First-principles data

| formula | symmetry | system | method | remark | effective carrier density derived from the magnitude of the averaged Hall coefficient at 295 K [×10²² cm⁻³] | 295 K Hall mobility per nm of MFP [cm²/Vs] |
|---|---|---|---|---|---|---|
| Pb2P3O10 | Cm, #8 | DFT-r2SCAN optimised structure, c_0 < a_0 < b_0 | HSE06 + Boltzmann transport with a constant mean free path | the same calculation in r2SCAN missed its lab check; so anisotropic that a polycrystal's value can lie far from the mean | 2.35 | 0.581 |
| β1-Mg3In | - | crystal structure from r2SCAN | LAK + Boltzmann transport with a constant mean free path | the same calculation in r2SCAN missed its lab check | 12.3 | 0.407 |
| Hg | P6/mmm, #191 | crystal structure from r2SCAN | HSE06 + Boltzmann transport with a constant mean free path | the same calculation in r2SCAN missed its lab check; the lattice has imaginary phonons at 295 K in one or more functionals | 0.596 | 3.91 |
| Mo2BC | Cmcm, #63 | DFT-r2SCAN optimised structure, c_0 < a_0 < b_0 | r2SCAN + spin-orbit coupling + Boltzmann transport with a constant mean free path | the same calculation in r2SCAN missed its lab check; the lattice has imaginary phonons at 295 K in one or more functionals; so anisotropic that a polycrystal's value can lie far from the mean | 3.03 | 1.82 |
| InTaS2 | P63/mmc | r2SCAN structure | r2SCAN + Boltzmann transport with a constant mean free path | this method missed its lab check; without dispersion, so weakly bound layers or chains may lie too far apart; the bands' parts of the mean Hall coefficient nearly cancel, so unequal scattering could change even its sign; so anisotropic that a polycrystal's value can lie far from the mean | 2.86 | 1.00 |
| Rh5Si3 | Pbam, #55 | DFT-r2SCAN optimised structure, c_0 < a_0 < b_0 | r2SCAN + spin-orbit coupling + Boltzmann transport with a constant mean free path | the same calculation in r2SCAN missed its lab check | 2.65 | 1.16 |
| L12 ZrIr3 | Pm-3m, #221 | crystal structure from r2SCAN | PBEsol + Boltzmann transport with a constant mean free path | the same calculation in r2SCAN missed its lab check | 3.79 | 2.07 |
| BaPd2P2 | P4/mmm | r2SCAN structure | r2SCAN + Boltzmann transport with a constant mean free path | this method missed its lab check; so anisotropic that a polycrystal's value can lie far from the mean | 3.52 | 0.798 |
| Sr | Im-3m | r2SCAN structure | r2SCAN + spin-orbit coupling + Boltzmann transport with a constant mean free path | the same calculation in r2SCAN missed its lab check | 7.97 | 0.294 |
| Mg4Rh7P6 | Im-3m, #229 | crystal structure from r2SCAN | PBEsol + Boltzmann transport with a constant mean free path | the same calculation in r2SCAN missed its lab check | 0.847 | 2.56 |
| LaPdHg | P-62m, #189 | crystal structure from r2SCAN | PBEsol + Boltzmann transport with a constant mean free path | the same calculation in r2SCAN missed its lab check | 5.26 | 0.693 |
| LiAu3Sn4 | P6_3mc, #186 | crystal structure from r2SCAN | PBEsol + Boltzmann transport with a constant mean free path | the same calculation in r2SCAN missed its lab check; so anisotropic that a polycrystal's value can lie far from the mean | 2.83 | 1.11 |
| delta-ZrH2 | Fm-3m | r2SCAN structure | r2SCAN + spin-orbit coupling + Boltzmann transport with a constant mean free path | the same calculation in r2SCAN missed its lab check; the lattice has imaginary phonons at 295 K in one or more functionals | 4.63 | 0.939 |
| Pd5Al3 | Pbam, #55 | DFT-r2SCAN optimised structure, c_0 < a_0 < b_0 | PBEsol + Boltzmann transport with a constant mean free path | the same calculation in r2SCAN missed its lab check | 1.47 | 2.43 |
| PtAg3 | Pm-3m, #221 | crystal structure from r2SCAN | r2SCAN + spin-orbit coupling + Boltzmann transport with a constant mean free path | the same calculation in r2SCAN missed its lab check | 3.50 | 1.60 |
| LiGa | Fd-3m | r2SCAN structure | r2SCAN + Boltzmann transport with a constant mean free path | this method missed its lab check; may not be converged; the bands' parts of the mean Hall coefficient nearly cancel, so unequal scattering could change even its sign | 0.721 | 1.10 |